Computed values

We ran DD-PBE0 on HSE06 geometries on a substitutional Al dopant adjacent to a substitutional B dopant in diamond (C) (charge -1, spin 1/2, about C3v symmetry, nucleus: C with 4 C at 1.53 to 1.55 Å, 2.57 Å from the atom with the most spin, mean of 6 alike) and found that its isotropic ¹³C hyperfine coupling a is 3.63 MHz, its axial ¹³C hyperfine coupling b (A∥ = a + 2b) is 1.00 MHz and its net spin on the atom (in its Voronoi cell) is 0.005 electrons.

We ran HSE on a C-on-Si antisite defect adjacent to Cl incorporated on the C sublattice in 4H-SiC (4H polytype, charge 0, spin 1/2, on the hexagonal site of C and the quasi-cubic site of Si, about Cs symmetry, nucleus: C with 4 Si at 1.83 to 1.91 Å, 1.83 Å from the atom with the most spin, mean of 2 alike) and found that its isotropic ¹³C hyperfine coupling a is 23.6 MHz, its axial ¹³C hyperfine coupling b (A∥ = a + 2b) is 2.15 MHz, its net spin on the atom (in its Voronoi cell) is 0.031 electrons, its net s spin on the atom (in its PAW sphere) is 0.003 electrons and its net p spin on the atom (in its PAW sphere) is 0.004 electrons.

When C incorporated on the O sublattice adjacent to Ti incorporated on the Hf sublattice in monoclinic HfO2 [P2_1/c] (charge -1, spin 1/2, on the O site with 4 Hf at a mean 2.20 Å, about C1 symmetry, nucleus: C with 1 Ti at 1.98 Å and 3 Hf at 2.25 to 2.34 Å, part of the defect and with the most spin) is calculated with HSE (remark: this charge is never the stable one), the isotropic ¹³C hyperfine coupling a is 34.4 MHz, the axial ¹³C hyperfine coupling b (A∥ = a + 2b) is 56.9 MHz, the net spin on the atom (in its Voronoi cell) is 0.709 electrons, the net s spin on the atom (in its PAW sphere) is 0.017 electrons and the net p spin on the atom (in its PAW sphere) is 0.344 electrons.